Compound; Space group; Case; Method; Remark; Result
K₂LaO₆I; Fm3̄m; N replacing O (N_O), 4.17% N-doped; DFT-PBEsol; -; "net spin moment of the cell 1 μB; largest spin moment on one atom 0.557 μB"
Cs₂GeCl₅Br; I4mm; Se replacing Br (Se_Br), substituted fraction x = 1/4; DFT-PBEsol; -; "net spin moment of the cell 1 μB; largest spin moment on one atom 0.504 μB"
InGaAlAs₃; C2; neutral Ga-on-As antisite defect (Ga_As) (next to 2 Al, 1 Ga and 1 In), 36-atom simulation cell; r2SCAN+D3(BJ); doubtful: the moment doesn't fit the electron count, so bands are partly filled on this k-mesh; "net spin moment of the cell 0.667 μB; largest spin moment on one atom 0.097 μB"
BaMoO₄; I4₁/amd; P replacing O (P_O), substituted fraction x = 1/32; vdW-DF-cx; -; "net spin moment of the cell 1 μB; largest spin moment on one atom 0.676 μB"
VGeO₄; I4̄; neutral vanadium vacancy defect (Va_V), 30-atom simulation cell; DFT-r2SCAN; -; "net spin moment of the cell 0.000 μB; largest spin moment on one atom 0.000 μB"
RuTlF₆; R3̄; Ir replacing Ru (Ir_Ru), substituted fraction x = 1/4; r2SCAN+rVV10; -; "net spin moment of the cell 11 μB; largest spin moment on one atom 1.815 μB"
KGdTe2; R-3m; neutral H interstitial, 28-atom cell; TASK; doubtful: the run may have ended in a false, metastable or unconverged electronic or spin state; net spin moment of the cell 50 μB
ZrTi₂VS₈; P1̄; neutral S vacancy defect (Va_S) (site 3 of 4), 36-atom simulation cell; HISS; -; "net spin moment of the cell 5 μB; largest spin moment on one atom 1.806 μB"
BaMnS₂O₈; P321; neutral O vacancy defect (Vac_O) (3-fold site), 36-atom simulation cell; DFT-HSE06; -; "net spin moment of the cell 15 μB; largest spin moment on one atom 4.430 μB"
Rb3KS2; P-4m2; P substituting for S, 1 in 8; r2SCAN+D4; -; "net spin moment of the cell 1 μB; largest spin moment on one atom 0.742 μB"
AuAgC₄N₄; P2/c; Hg replacing Ag (Hg_Ag), substituted fraction x = 1/4; DFT-PBEsol; -; "net spin moment of the cell 1 μB; largest spin moment on one atom 0.273 μB"
Cs₂LiMnH₆; P3̄m1; O replacing H (O_H), 16.7% O-doped; rSCAN; -; "net spin moment of the cell 3 μB; largest spin moment on one atom 2.787 μB"
BaCuBiTe₃; P1̄; Ti replacing Bi (Ti_Bi), substituted fraction x = 1/6; DFT-r2SCAN; -; "net spin moment of the cell 1 μB; largest spin moment on one atom 1.006 μB"
RbMg₄P₂As; P4/mmm; neutral Mg vacancy defect (Vac_Mg), 32-atom simulation cell; DFT-r2SCAN; -; "net spin moment of the cell 1.99 μB; largest spin moment on one atom 0.406 μB"
In2Al4P3Sb3; P3m1; Si substituting for In (next to 3 P and 1 Sb), 1 in 8; vdW-DF; doubtful: the moment doesn't fit the electron count, so bands are partly filled on this k-mesh; "net spin moment of the cell 0.556 μB; largest spin moment on one atom 0.117 μB"
Hf₂TiS₆; -; neutral Ti vacancy defect (Vac_Ti) in a sheet, 36-atom simulation cell; r2SCAN+D3(BJ); doubtful: the moment doesn't fit the electron count, so bands are partly filled on this k-mesh; "net spin moment of the cell 3 μB; largest spin moment on one atom 0.382 μB"